First-principles data

At the r2SCAN meta-GGA level, Y6Ni2Te [Immm] shows an Im ε_inter at ħω = 0.5 eV of 72, an Im ε_inter at ħω = 0.75 eV of 48, an Im ε_inter at ħω = 1 eV of 36, an Im ε_inter at ħω = 1.25 eV of 24, an Im ε_inter at ħω = 1.5 eV of 19 and an Im ε_inter at ħω = 2 eV of 14.
At the r2SCAN meta-GGA level, FeCoNiGa [F-43m] shows an Im ε_inter at ħω = 0.5 eV of 11, an Im ε_inter at ħω = 0.75 eV of 3.2, an Im ε_inter at ħω = 1 eV of 2.9, an Im ε_inter at ħω = 1.25 eV of 8.2, an Im ε_inter at ħω = 1.5 eV of 12 and an Im ε_inter at ħω = 2 eV of 17.
At the r2SCAN meta-GGA level, Al9ZnMg2 [P4/mmm, tetragonal] shows an Im ε_inter at ħω = 0.5 eV of 146, an Im ε_inter at ħω = 0.75 eV of 94, an Im ε_inter at ħω = 1 eV of 51, an Im ε_inter at ħω = 1.25 eV of 34, an Im ε_inter at ħω = 1.5 eV of 27 and an Im ε_inter at ħω = 2 eV of 35.
At the r2SCAN meta-GGA level, AgAu4 [C2/m] shows an Im ε_inter at ħω = 3 eV of 7.0 and an Im ε_inter at ħω = 5 eV of 4.4.
According to r2SCAN meta-GGA, Ga2CuNiLa [P4/nmm, tetragonal] has an Im ε_inter at ħω = 3 eV of 9.9 and an Im ε_inter at ħω = 5 eV of 8.4.
At the r2SCAN meta-GGA level, Al2Rh3Sc [P4/mmm, tetragonal] shows an Im ε_inter at ħω = 0.5 eV of 51, an Im ε_inter at ħω = 0.75 eV of 39, an Im ε_inter at ħω = 1 eV of 32, an Im ε_inter at ħω = 1.25 eV of 28, an Im ε_inter at ħω = 1.5 eV of 21 and an Im ε_inter at ħω = 2 eV of 14.
At the r2SCAN meta-GGA level, LaNiAgGa2 [P4/nmm] shows an Im ε_inter at ħω = 0.5 eV of 85, an Im ε_inter at ħω = 0.75 eV of 55, an Im ε_inter at ħω = 1 eV of 32, an Im ε_inter at ħω = 1.25 eV of 24, an Im ε_inter at ħω = 1.5 eV of 20 and an Im ε_inter at ħω = 2 eV of 14.
At the r2SCAN meta-GGA level, Ca2YZn2 [P4/mbm] shows an Im ε_inter at ħω = 0.5 eV of 63, an Im ε_inter at ħω = 0.75 eV of 44, an Im ε_inter at ħω = 1 eV of 36, an Im ε_inter at ħω = 1.25 eV of 28, an Im ε_inter at ħω = 1.5 eV of 25 and an Im ε_inter at ħω = 2 eV of 14.
At the r2SCAN meta-GGA level, InPt2Ge2 [C2/m, monoclinic] shows an Im ε_inter at ħω = 3 eV of 16 and an Im ε_inter at ħω = 5 eV of 8.6.
According to r2SCAN meta-GGA, GaPtMg2La [I4mm, tetragonal] has an Im ε_inter at ħω = 3 eV of 7.8 and an Im ε_inter at ħω = 5 eV of 5.7.
According to r2SCAN meta-GGA, Hf4GaAlC2 [P-6m2] has an Im ε_inter at ħω = 3 eV of 14 and an Im ε_inter at ħω = 5 eV of 8.6.
At the r2SCAN meta-GGA level, Gd5Si4 [Pnma, orthorhombic] shows an Im ε_inter at ħω = 0.5 eV of 33, an Im ε_inter at ħω = 0.75 eV of 21, an Im ε_inter at ħω = 1 eV of 11, an Im ε_inter at ħω = 1.25 eV of 14, an Im ε_inter at ħω = 1.5 eV of 16 and an Im ε_inter at ħω = 2 eV of 16.
At the r2SCAN meta-GGA level, Ru2ScGe [P4/mmm, tetragonal] shows an Im ε_inter at ħω = 3 eV of 17 and an Im ε_inter at ħω = 5 eV of 16.
At the r2SCAN meta-GGA level, SrMgPt2Ga4 [Amm2] shows an Im ε_inter at ħω = 3 eV of 11 and an Im ε_inter at ħω = 5 eV of 6.4.
At the r2SCAN meta-GGA level, HfTiMoAl [F-43m] shows an Im ε_inter at ħω = 3 eV of 21 and an Im ε_inter at ħω = 5 eV of 9.3.
At the r2SCAN meta-GGA level, In5Mg7 [C2/m, monoclinic] shows an Im ε_inter at ħω = 3 eV of 4.7 and an Im ε_inter at ħω = 5 eV of 0.90.
According to r2SCAN meta-GGA, Ti6CP2 [P-62m] has an Im ε_inter at ħω = 3 eV of 12 and an Im ε_inter at ħω = 5 eV of 7.8.
At the r2SCAN meta-GGA level, ZnAgCa [Imm2, orthorhombic] shows an Im ε_inter at ħω = 3 eV of 4.3 and an Im ε_inter at ħω = 5 eV of 3.6.
According to r2SCAN meta-GGA, Ag2Ba [P6/mmm, hexagonal] has an Im ε_inter at ħω = 0.5 eV of 24, an Im ε_inter at ħω = 0.75 eV of 26, an Im ε_inter at ħω = 1 eV of 16, an Im ε_inter at ħω = 1.25 eV of 17, an Im ε_inter at ħω = 1.5 eV of 23 and an Im ε_inter at ħω = 2 eV of 11.
At the r2SCAN meta-GGA level, AuPd2Sr3 [Cmmm, orthorhombic] shows an Im ε_inter at ħω = 3 eV of 6.3 and an Im ε_inter at ħω = 5 eV of 4.1.
According to r2SCAN meta-GGA, CaCu2AgAs2 [P-3m1] has an Im ε_inter at ħω = 3 eV of 14 and an Im ε_inter at ħω = 5 eV of 8.3.
According to r2SCAN meta-GGA, GaCuMgBa [R3m, rhombohedral] has an Im ε_inter at ħω = 3 eV of 10 and an Im ε_inter at ħω = 5 eV of 4.4.
According to r2SCAN meta-GGA, Mn2V3 [P4/mmm, tetragonal] has an Im ε_inter at ħω = 3 eV of 24 and an Im ε_inter at ħω = 5 eV of 9.2.
At the r2SCAN meta-GGA level, Ga6NiMg [R-3m, rhombohedral] shows an Im ε_inter at ħω = 0.5 eV of 97, an Im ε_inter at ħω = 0.75 eV of 117, an Im ε_inter at ħω = 1 eV of 102, an Im ε_inter at ħω = 1.25 eV of 54, an Im ε_inter at ħω = 1.5 eV of 34 and an Im ε_inter at ħω = 2 eV of 29.
According to r2SCAN meta-GGA, InZnSc2 [Fm-3m, cubic] has an Im ε_inter at ħω = 0.5 eV of 26, an Im ε_inter at ħω = 0.75 eV of 10, an Im ε_inter at ħω = 1 eV of 17, an Im ε_inter at ħω = 1.25 eV of 34, an Im ε_inter at ħω = 1.5 eV of 28 and an Im ε_inter at ħω = 2 eV of 21.
At the r2SCAN meta-GGA level, GaNb5Sb2 [I4/mcm, tetragonal] shows an Im ε_inter at ħω = 3 eV of 15 and an Im ε_inter at ħω = 5 eV of 10.
At the r2SCAN meta-GGA level, ScRhP [P-62m] shows an Im ε_inter at ħω = 3 eV of 17 and an Im ε_inter at ħω = 5 eV of 8.7.
At the r2SCAN meta-GGA level, Ag3Sn4 [C2/m] shows an Im ε_inter at ħω = 3 eV of 8.6 and an Im ε_inter at ħω = 5 eV of 4.0.
At the r2SCAN meta-GGA level, Pt6VSb [P4/mmm, tetragonal] shows an Im ε_inter at ħω = 0.5 eV of 63, an Im ε_inter at ħω = 0.75 eV of 46, an Im ε_inter at ħω = 1 eV of 37, an Im ε_inter at ħω = 1.25 eV of 32, an Im ε_inter at ħω = 1.5 eV of 30 and an Im ε_inter at ħω = 2 eV of 34.
At the r2SCAN meta-GGA level, GaCa2 [Pnma, orthorhombic] shows an Im ε_inter at ħω = 0.5 eV of 46, an Im ε_inter at ħω = 0.75 eV of 30, an Im ε_inter at ħω = 1 eV of 21, an Im ε_inter at ħω = 1.25 eV of 18, an Im ε_inter at ħω = 1.5 eV of 24 and an Im ε_inter at ħω = 2 eV of 15.
At the r2SCAN meta-GGA level, Sn2Au4K [I-4c2, tetragonal] shows an Im ε_inter at ħω = 0.5 eV of 45, an Im ε_inter at ħω = 0.75 eV of 22, an Im ε_inter at ħω = 1 eV of 19, an Im ε_inter at ħω = 1.25 eV of 17, an Im ε_inter at ħω = 1.5 eV of 19 and an Im ε_inter at ħω = 2 eV of 17.
At the r2SCAN meta-GGA level, Sn3AlNb12 [Pmmm, orthorhombic] shows an Im ε_inter at ħω = 3 eV of 21 and an Im ε_inter at ħω = 5 eV of 9.9.